First-principles data

PET-OMAD-S (machine-learned potential) run on SnSi₃ (P6̄m2, No. 187) (remark: without LO-TO splitting) finished: top zone-centre optical mode = 450 cm⁻¹
PBEsol run on Rb₂SrCd₂S₄ (C2/m, No. 12), (001) in-plane biaxial strain of -2% (remark: without LO-TO splitting) finished: top zone-centre optical mode = 299 cm⁻¹
PBEsol run on SrAlGaS₂Se₂ (Ama2, No. 40) finished: enthalpy of formation = -1.2 eV atom⁻¹
r2SCAN run on MgScCu₂ (Fm3̄m, No. 225), (111) in-plane biaxial strain of +2% finished: DOS within ~0.2 eV of EF = 0.642 states/eV per atom, average electron speed at the Fermi level = 5.270 10⁵ m/s, E_strain = 7.160 meV atom⁻¹, average in-plane normal stress (+ tensile, − compressive) = 3.407 GPa
r2SCAN run on PtCuAl (P3̄m1, No. 164) finished: (ρλ)_c = 9.407 10⁻¹⁶ Ω m²
HSE12 run on antiperovskite Sr₃SnO (Pm3̄m, No. 221), -0.8% uniaxial strain parallel to [001] finished: average volume per atom = 27 Å3/atom
PET-OMAD-S (machine-learned potential) run on Mg₄IrCu (I422, No. 97) finished: bulk elastic modulus = 69 GPa
PBEsol run on V₄SnN₂O (P6̄m2, No. 187) finished: theoretical E_gap = 0.0 eV
DSH run on HgMg₃SeTe₃ (P3m1, No. 156) finished: theoretical direct band gap = 1.913 eV
HSEsol run on Zr₂CoIr₃In₂ (C222, No. 21), (010) in-plane biaxial strain of +3% finished: theoretical E_gap = 0.0 eV
r2SCAN+SOC run on Zn₂HgAsI₃ (Pm, No. 6) finished: enthalpy of formation = -0.6 eV atom⁻¹
HSE06 run on BaSrSTe (R3m) finished: theoretical direct band gap = 2.912 eV, mh* (harmonic average over directions) = 0.483 mₑ
r2SCAN run on chalcopyrite AgAlSe₂, at a pressure of 0.5 GPa (remark: without LO-TO splitting) finished: top zone-centre optical mode = 364 cm⁻¹
PBEsol run on Ti₃VAl₂N₂ (P3m1, No. 156) finished: average volume per atom = 12 Å3/atom
PBEsol run on InAlBi₂ (I4̄2d, No. 122) finished: lowest zone-center optical phonon frequency (negative if imaginary) = 26.20 cm⁻¹
MVS run on Be₂CuAlS₄ (I4̄2m, No. 121) finished: electron effective mass = 0.43 mₑ